DFT results

DFT-r2SCAN run on LaYCu3 (Cmcm) finished: partial DOS of La 5d states at EF per eV and La atom = 1.06, partial DOS of La 4f states at EF per eV and La atom = 0.11, partial DOS of Y 4d states at EF per eV and Y atom = 1.22, partial DOS of Cu 3d states at EF per eV and Cu atom = 0.069